First-principles data

* bond-breaking step SiClCH3* → CH3* + SiCl* on the Mo/Si-terminated (110) slab of tetragonal MoSi2: RPBE//rev-vdW-DF2 (remark: not checked against measurements) reaction energy relative to isolated adsorbed species, without coadsorbate interactions 0.55 eV